LAK on r²SCAN geometries run on a-InGaZnO₄ (low density, 5.24 g/cc), O atom (bonded to 1 In, 1 Ga and 1 Zn; 3.10 Å from the defect) at interstitial H (charge +1; as a hydroxyl; nearest metals In at 2.6 Å, In at 2.7 Å, Ga at 3.0 Å, Ga at 3.1 Å and Zn at 3.1 Å) (remark: such values missed their lab check; a learned potential made the glass) finished: nuclear quadrupole coupling constant C_Q of ¹⁷O = 5.71 MHz